Task: estimate the r2SCAN+D4 result for a (112̄0)-oriented GaAl₃P₃As surface in P3m1, #156 (9.7 Å thick film) (remark: doubtful: it includes the strain energy of another functional's geometry).
Answer: surface energy 0.97 J/m2

Task: estimate the GGA-PBEsol result for substitutional W on the vanadium site (W_V) in VSe (vanadium monoselenide) in Cmcm, #63 (site fraction 1/16).
Answer: net spin moment of the cell 1.001 μB and largest spin moment on one atom 2.077 μB